First-principles data

- hexagonal lanthanum(III) bromide(0001) slab, 15.6 Å thick film: PBEsol CBM depth below vacuum 3.41 eV
- monoclinic H$_{2}$V$_{2}$O$_{5}$(1 0 0) slab [No. 12], 11.9 Å thick film: HSE06 (remark: doubtful) CBM depth below vacuum 6.25 eV
- trigonal In$_{2}$Ga$_{2}$N$_{3}$As(11-20) slab [No. 156], 5.3 Å thick film: HSE06 CBM depth below vacuum 4.39 eV
- tetragonal Cs$_{2}$MgBr$_{4}$(1 0 0) slab [No. 139], 10.7 Å thick film: PBEsol CBM depth below vacuum 2.00 eV
- cubic WSTe(0 0 1) slab [No. 216], 5.1 Å thick film: HSE06 (remark: doubtful) CBM depth below vacuum 4.51 eV
- rhombohedral GaTe (gallium(II) telluride) [No. 166], ultrathin sheet, 3 layers thick: LDA CBM depth below vacuum 4.39 eV
- hexagonal Mg$_{3}$N$_{2}$ (trimagnesium dinitride) [No. 194], (10-10) slab, 6.0 Å thick film: HSE06 CBM depth below vacuum 2.55 eV
- InCrO3 [R-3], (0001) surface, 9.4 Å film: PBEsol CBM depth below vacuum 3.74 eV
- Mg$_{2}$MnCl$_{6}$, ultrathin sheet: LDA CBM depth below vacuum 5.00 eV
- orthorhombic Sb$_{2}$OS$_{2}$ (antimony oxysulfide) [No. 36], (1 1 0) slab, 3.7 Å thick film: HSE06 CBM depth below vacuum 3.85 eV
- NaP, (001) film, about 10 Å thick, with Li for the outermost Na: HSEsol CBM depth below vacuum 1.97 eV
- orthorhombic BeHgS$_{2}$(1 0 0) slab [No. 33], 6.4 Å thick film: PBEsol CBM depth below vacuum 4.17 eV